First-principles data

With HSE06 + transition-state theory with a kT/h prefactor, we obtain for Si dangling bond back-bonded to two Si and one O near the SiO2/Si(001) interface (1.2 Å into the Si from interface 1, total charge +1, reaction: Si-H + H in a bond of the channel → bare Si + H2) (remark: one path at one site in one model; the reactants have a lower arrangement; this method missed its lab check) a log10 of the zero-point-corrected forward rate per second (at 125 °C) of -0.5 and a log10 of the zero-point-corrected forward rate per second (at 400 °C) of 5.2.
Calculations on HfSiO4/Si(001) interface with a nearby oxygen vacancy (7.1 Å into the amorphous HfSiO4 from interface 1, the upper (001) face of Si against HfSiO4, total charge 0, reaction: the O vacancy + H2 → 2 H on its cations) with r2SCAN+rVV10 + transition-state theory with a kT/h prefactor (remark: one path at one site in one model; not checked against measurements) yield a log10 of the zero-point-corrected forward rate per second (at 125 °C) of 5.1, a log10 of the zero-point-corrected forward rate per second (at 400 °C) of 8.5, a log10 of the zero-point-corrected reverse rate per second (at 125 °C) of -0.7 and a log10 of the zero-point-corrected reverse rate per second (at 400 °C) of 5.1.
With RPBE + transition-state theory with a kT/h prefactor, we obtain for a regular Si-O bond near the interface of amorphous HfO2 on amorphous SiO2 (model 2) (0.7 Å into the amorphous SiO2 from interface 1, total charge 0, reaction: Si-O + H2 → Si-H + H-O) (remark: one path at one site in one model; an end point may not be fully relaxed; may include a change elsewhere in the stack; not checked against measurements) a log10 of the zero-point-corrected forward rate per second (at 125 °C) of -23.8, a log10 of the zero-point-corrected forward rate per second (at 400 °C) of -8.6, a log10 of the zero-point-corrected reverse rate per second (at 125 °C) of 6.3 and a log10 of the zero-point-corrected reverse rate per second (at 400 °C) of 9.3.